Calculated properties

r2SCAN gives an O atom (bonded to 1 In, 1 Ga and 1 Zn; 3.80 Å from the defect) at an O vacancy holding one H (charge +1; as H on metal; the missing O was bonded to 2 In and 2 Zn; nearest metals Zn at 1.9 Å, In at 2.0 Å, In at 2.4 Å, Zn at 2.5 Å and Zn at 3.8 Å) in a-InGaZnO$_4$ (remark: not checked against measurements; a learned potential made the glass; without the cell's charged background, about 0.2 eV higher per unit of positive charge; with the core hole its sign may differ) an initial-state O 1s core-level binding energy shift relative to the O average in the defect-free film of -0.23 eV and an O 1s binding energy shift without final-state effects, relative to the same atom in the absence of the defect of 0.01 eV.